[HSE06] SrCa2P2 (P-3m1): calculated min. direct gap = 2.74 eV, calculated band gap with SOC = 2.34 eV